First-principles data

| Compound | Case | Method | Remark | Vertical ionization energy [eV] | Adiabatic ionization energy [eV] | Adiabatic electron affinity (the anion is rearranged) [eV] | Anion vertical detachment energy (the anion is rearranged) [eV] |
|---|---|---|---|---|---|---|---|
| gaseous Ga(O2CH) | name: (formato)gallium | PBE0-D3(BJ)//ωB97X-D3(BJ) | not checked against measurements | 9.42 | 9.23 | 0.20 | 0.76 |